## GeO3Zn ilmenite
DFT-PBEsol results
lowest optical-branch frequency at the BZ center (negative for an imaginary mode): 125.8 cm⁻¹
mean phonon thermal conductivity κph at a temperature of 300 K: 8.887 W/(m·K)
lattice thermal conductivity perpendicular to the c axis at 300 K: 10.04 W/(m·K)
phonon thermal conductivity along the c-axis at 300 K: 6.588 W/(m·K)
orientation-averaged phonon thermal conductivity at 300 K for isotopically pure material: 9.034 W/(m·K)

## trigonal Ni-Cu compound NiCu2 (P-3m1, #164), [11-20] axis strained uniaxially by +0.75%
CHGNet 0.3.0 (machine-learned potential) results
lowest optical-branch frequency at the BZ center (negative for an imaginary mode): 77.05 cm⁻¹

## AgAlSTe (I212121)
DFT-r2SCAN results
lowest optical-branch frequency at the BZ center (negative for an imaginary mode): 12.42 cm⁻¹
mean phonon thermal conductivity κph at a temperature of 300 K: 0.468 W/(m·K)
orientation-averaged phonon thermal conductivity at 300 K for isotopically pure material: 0.468 W/(m·K)

## orthorhombic potassium tin hydride (KSnH) (Ama2, #40)
DFT (LDA) results
lowest optical-branch frequency at the BZ center (negative for an imaginary mode): 49.07 cm⁻¹